r2SCAN meta-GGA predicts that SrFeHf2N4 (space group Cmcm) has a volume of 13 Å³ per atom.